Computed values

We ran HSE06 on the (110) facet of tetragonal SrPdTe (I41md, tetragonal) (thickness t = 14.1 Å) and found that its calculated lowest direct bandgap is 1.016 eV. We ran HSE06 on the (100) surface of CsLi2Sb (Pmmn) (19.1 Å film) and found that its calculated lowest direct bandgap is 1.626 eV. We ran HISS on the (010) facet of monoclinic Pb3CdSnTe5 (Cm, monoclinic) (thickness t = 9.0 Å) and found that its calculated lowest direct bandgap is 1.588 eV. When a nanosheet of trigonal HfSnPtS6 (P312, trigonal) (1 layer thick) is calculated with HSE06, the calculated lowest direct bandgap is 2.743 eV. We ran PBEsol on rhombohedral CaLaAsSe (R3m, rhombohedral) and found that its calculated lowest direct bandgap is 1.022 eV. When the (110) facet of orthorhombic lithium zinc germanate (Pmn21, orthorhombic) (thickness t = 8.2 Å) is calculated with vdW-DF2, the calculated lowest direct bandgap is 2.991 eV. We ran HSE06 on the (100) facet of tetragonal Cd4HgSe5 (I-4m2, tetragonal) (thickness t = 4.3 Å) and found that its calculated lowest direct bandgap is 2.443 eV. When orthorhombic perovskite yttrium scandate is calculated with TM, the calculated lowest direct bandgap is 4.681 eV.